{"formula": "c-BN", "case": "N(i), charge +1, spin 1, about D2d symmetry, nucleus: B with 4 N at 1.55 to 1.59 Å, 2.87 Å from the atom with the most spin, mean of 8 alike", "xc": "HSE06", "remark": "in a test radical the isotropic part was over 25% off the all-electron value", "smallest-magnitude principal value of the ¹¹B hyperfine tensor [MHz]": -0.58, "¹¹B principal hyperfine component A_2 (intermediate in magnitude) [MHz]": -0.78, "¹¹B hyperfine tensor eigenvalue of largest magnitude [MHz]": 1.56, "core-polarization correction to the ¹¹B Fermi-contact hyperfine coupling [MHz]": 0.06}